1. W2Mo in I4/mmm, (001) surface, 18.9 Å film: WC computed E_g 0.00 eV